First-principles data

DFT (r2SCAN) predicts that tetragonal lanthanum scandium zinc oxide La2ScZnO (#123) has a NN Sc–O separation of 2.08 Å, a NN La–O separation of 2.62 Å and a NN La–Zn separation of 3.34 Å.
DFT (r2SCAN) predicts that orthorhombic Cu-Au-Zn compound Cu2AuZn8 (#44) has a NN Cu–Zn separation of 2.44 Å, a NN Zn–Zn separation of 2.55 Å and a NN Au–Zn separation of 2.66 Å.
DFT (r2SCAN) gives orthorhombic Rh-Ag-Zn compound Rh5AgZn6 (#71) a NN Rh–Zn separation of 2.55 Å and a NN Ag–Zn separation of 2.65 Å.
DFT (r2SCAN) predicts that hexagonal palladium tantalum sulfide PdTa4S8 (#194) has a NN Ta–S separation of 2.45 Å and a NN Pd–S separation of 2.52 Å.
DFT (r2SCAN) gives orthorhombic vanadium molybdenum arsenide V6Mo5As (#71) a NN V–Mo separation of 2.61 Å and a NN V–As separation of 2.67 Å.
DFT (r2SCAN) predicts that orthorhombic Mg-Ag-Zn compound MgAg4Zn3 (#25) has a NN Zn–Zn separation of 2.60 Å, a NN Ag–Zn separation of 2.66 Å, a NN Mg–Zn separation of 2.70 Å and a NN Mg–Ag separation of 2.77 Å.
DFT (r2SCAN) predicts that trigonal rubidium erbium niobium oxide Rb3ErNb2O8 (#164) has a NN Nb–O separation of 1.79 Å, a NN Er–O separation of 2.24 Å and a NN Rb–O separation of 2.66 Å.
DFT (r2SCAN) gives Y4NS3 (I4/mmm) a NN Y–N separation of 2.35 Å and a NN Y–S separation of 2.69 Å.
DFT (r2SCAN) predicts that rhombohedral Ag-Ga compound Ag2Ga5 (#166) has a NN Ag–Ga separation of 2.71 Å and a NN Ga–Ga separation of 2.78 Å.
r2SCAN+rVV10 predicts that triclinic C11H10N2 (#2) has a NN C–H separation of 1.07 Å, a NN C–C separation of 1.20 Å and a NN C–N separation of 1.30 Å.
DFT (r2SCAN) predicts that trigonal Ba3PuSb2O9 (#164) has a NN Sb–O separation of 2.05 Å, a NN Pu–O separation of 2.24 Å and a NN Ba–O separation of 2.96 Å.
DFT (r2SCAN) predicts that tetragonal W-Ni-Cu compound WNi14Cu (#123) has a NN Ni–Ni separation of 2.46 Å, a NN Ni–Cu separation of 2.49 Å and a NN W–Ni separation of 2.49 Å.